gallium(III) phosphide (GaP), Hf_Ga center, total magnetic moment 0 μB for q = +1 and 1 μB for q = 0 by DD-r2SCAN (remark: such barriers missed their lab check, and real ones can be far lower) -> Marcus activation energy for electron capture by the defect in charge state +1 1.35 eV
amorphous Ga-Zn oxide (Ga:Zn = 1:5), O atom (bonded to 1 Ga and 3 Zn; 2.83 Å from the defect) at an O vacancy holding two H (charge 0; as two H on metals; the missing O was bonded to 2 Ga and 1 Zn; nearest metals Ga at 1.8 Å, Zn at 2.0 Å, Ga at 2.8 Å, Zn at 3.2 Å and Zn at 3.3 Å) by HSE06 on r2SCAN geometries (remark: such values missed their lab check; a learned potential made the glass; includes a lasting rearrangement of the glass) -> ¹⁷O quadrupole coupling constant (C_Q) -3.16 MHz
amorphous SiO2 surface carrying 4.1 × 10¹⁴ OH/cm², band of the bend of OH bonded to Si (the highest in wavenumber of 3 such; one mode per cell) at the reacting site before the step O-H* + SiMe3(NC4H8) → O-SiMe2(NC4H8)* + CH4, lateral cell size 1.5 nm² by rev-vdW-DF2 (remark: such values missed their lab check in r2SCAN+rVV10; one small patch, and a learned potential made the glass) -> harmonic frequency 1074 cm-1
bare Mo(110), one impact of a neutral 25 eV Xe atom, incident along the normal, on a line that passes 0.87 Å from Mo at the top and 0.84 Å from Mo 2.1 Å below the top, slab at 0 K, depths below the host's highest atom, negative above it by r2SCAN molecular dynamics (remark: one trajectory, not a mean) -> projectile depth position (t = 60.9 fs) -1.28 Å, projectile depth position (t = 104.4 fs) -0.98 Å, projectile depth position (t = 187.6 fs) -1.76 Å, projectile depth position (t = 271.6 fs) -2.93 Å, projectile depth position (t = 349.6 fs) -4.18 Å, projectile depth position (t = 421.6 fs) -5.36 Å